Be2HgZnSe4 [Cm], +1.8% shear strain between [100] and [010]
functional: r2SCAN
energy relative to the unstrained cell: 0.560 meV/atom
shear stress: 0.467 GPa